DFT results

Task: estimate the HSE06 result for trigonal AuPd<sub>2</sub>CoSn<sub>2</sub> (No. 156).
Answer: bulk modulus B<sub>0</sub> 145 GPa